With optB88-vdW//rev-vdW-DF2, we obtain for the reaction Ni(dmap)* + H* → Ni* + Hdmap* on Si-terminated NiSi2(111) (Hdmap: 1-dimethylamino-2-propanol, dmap: 1-dimethylamino-2-propoxide) (remark: the same calculation in rev-vdW-DF2 missed its lab check; the saddle is only one stage's, and another may be higher; DFT didn't follow the whole path) an energy barrier measured from the isolated adsorbed reactants of 2.03 eV.
Calculations on the reaction Ir(C2H5)(CO)3* + H* → Ir(CO)3* + C2H6* on Ir(111) with RPBE//rev-vdW-DF2 (remark: a ligand is bound by another atom than usual; the barrier may be far too high, as the path may not begin at the reactant's lowest pose; only an estimate, as no saddle converged) yield an energy barrier measured from the isolated adsorbed reactants of 0.93 eV.